Na$_{2}$CaNI [P4/mmm] was studied in PBE+D2, where its cell volume per atom equals 22 A^3/atom.